Calculated properties

| formula | symmetry | theory | result | experiment |
|---|---|---|---|---|
| orthorhombic Bi2O3 | Ama2, No. 40 | r²SCAN | enthalpy of formation -1.23 eV atom⁻¹ | Bi2O3 (P21/c): formation enthalpy -577 kJ/mol (298 K) |
| Al2Hf3N5 | C2/m | r²SCAN | ρ_calc 10.50 g/cm³; formation energy ΔE_cp relative to the most competing phases 293 meV per atom; cohesive energy 6.53 eV atom⁻¹; N(E_F) 0.24 per eV per atom | - |